First-principles data

BeZnI$_2$Br$_2$ (C2, No. 5) by PBEsol+D3(BJ) (remark: doubtful: it includes the strain energy of another functional's geometry) => E$_{mix}$ (ref. BeZnI$_4$ and BeZnBr$_4$, both I222) 5.154 meV/atom
BeZnIBr$_3$ (P1, No. 1) by HISS+SOC (remark: doubtful: it includes the strain energy of another functional's geometry) => E$_{mix}$ (ref. BeZnI$_4$ and BeZnBr$_4$, both I222) 1.288 meV/atom